Formula  Space group  System  Method  Remark  Isotropic ¹¹⁵In hyperfine coupling a [MHz]  Axial ¹¹⁵In hyperfine coupling b (A∥ = a + 2b) [MHz]
ZB InP  -  substitutional silicon impurity at the phosphorus site (SiP), charge 0, spin 1/2, about Cs symmetry, nucleus: In with 1 Si at 2.55 Å and 3 P at 2.57 Å, 2.55 Å from the atom with the most spin  DD-PBE0 on HSE06 geometries  sensitive to the k-mesh; rough, as it's sensitive to the k-mesh; the isotropic part lacks core polarization  -63.6  -1.21
bixbyite In2O3  Ia-3  Al on In's site next to N on O's site, charge 0, spin 1/2, on the In site with 6 O at a mean 2.18 Å, about C1 symmetry, nucleus: In with 1 N at 2.16 Å and 5 O at 2.16 to 2.24 Å, 2.16 Å from the atom with the most spin  DD-PBE0 on HSE06 geometries  the isotropic part lacks core polarization  -198  -1.59